Simulation summary

- hydroxylated (1̄11) surface of monoclinic ZrO₂, with 4.5 bridging OH groups per nm², reaction [C4H9S]* + HfCl4 → Cl* + [C4H9S]HfCl3 at a full inhibitor layer of butanethiol (bound by BuSH + OH* → C4H9S* + H2O; 3.0 per nm²), less one molecule per cell,, 1.33 nm² cell, gas at 10 Pa: transition-state theory on r2SCAN+rVV10 (remark: not checked against measurements; from a constrained structure, not a true saddle; the adsorbed product is only the whole precursor, with a bridging ligand; the products lie above the transition state; the top may be a constrained point on the way into the layer; with estimated vibrations) log10 of the net rate per site in s⁻¹, ignoring competing reactions (150 °C) -18.5, log10 of the net rate per site in s⁻¹, ignoring competing reactions (250 °C) -11.2, log10 of the net rate per site in s⁻¹, ignoring competing reactions (350 °C) -6.2
- rutile-phase TiO₂, (111) film strained 25% of the way to the lattice of RuO2, space group C2/m: HSE06 on r2SCAN+rVV10 geometries (remark: not checked against measurements; its symmetry isn't settled) theoretical band gap 3.4 eV
- amorphous Al2O3 with 7.2 OH per nm², reaction HfCp2Cl2 → Hf(C5H5)2Cl* + Cl* (HfCp2Cl2 = dichlorobis(cyclopentadienyl)hafnium), 1.11 nm² cell: optB88-vdW//r2SCAN+rVV10 (remark: r2SCAN+rVV10 missed its lab check on barriers; one patch of a glass that a learned potential made; the slab has a lower form) activation barrier (from the adsorbed state) 0.17 eV, transition-state energy (relative to the separated reactants) -1.32 eV
- Ta(NH)F_ads → Ta(HF)N_ads on TaN(101̄1) (ε phase, N surface termination): r2SCAN+rVV10//rev-vdW-DF2 (remark: the same calculation in rev-vdW-DF2 missed its lab check; no saddle, and the path may rise further; the top lies below the separated reactants or products) energy of the proposed path's top above the adsorbed reactant 2.86 eV
- H/Si(001)-(2×1) with rebonded SB-type steps, reaction SiCl2(g) + H* → SiHCl2* (insertion in a surface bond) at a surface Si atom that is rebonded to a step, 4.73 nm² cell: transition-state theory on HSE06-D3(BJ)//r2SCAN+rVV10 (remark: not checked against measurements) log10 of the rate constant of crossing the barrier in s⁻¹ (from the adsorbed state, 800 °C) 8.4, log10 of the rate constant of crossing the barrier in s⁻¹ (from the adsorbed state, 1000 °C) 8.9
- the Si adatom on Si-terminated A15 Mo3Si(110), ideal cut, lowest-energy termination: RPBE (remark: the same calculation in r2SCAN missed its lab check on pure metals' adatoms; uses lower magnetic states in which it wasn't relaxed) migration barrier (along [001]) 0.40 eV, activation energy of diffusion, formation plus migration (along [001], stoichiometric crystal at 300 °C) 0.76 eV, migration barrier (across [001]) 1.04 eV, activation energy of diffusion, formation plus migration (across [001], stoichiometric crystal at 300 °C) 1.41 eV
- adsorbed SiBr₃Cl on the silicon-terminated (210) surface of TiSi (indexed with b < c < a): r2SCAN+rVV10//rev-vdW-DF2 (remark: the same calculation in rev-vdW-DF2 missed its lab check on binding energies) harmonic free energy of adsorption at 10 Pa (200 °C) 0.56 eV, harmonic free energy of adsorption at 10 Pa (300 °C) 0.82 eV, harmonic free energy of adsorption at 10 Pa (400 °C) 1.08 eV
- bixbyite In2O3 in Ia-3, S on O's site, net spin 0 μB at charge +6 and 1 μB at charge +5: r2SCAN (remark: it has rearranged away from the named sites; the same atoms are lower as another defect; one charge is never the lowest (negative U); an unsure charge correction; one vibration describes it poorly; such values missed their lab check) effective phonon energy (charge +6, along the +6/+5 configuration coordinate) 69 meV, effective phonon energy (charge +5, along the +6/+5 configuration coordinate) 28 meV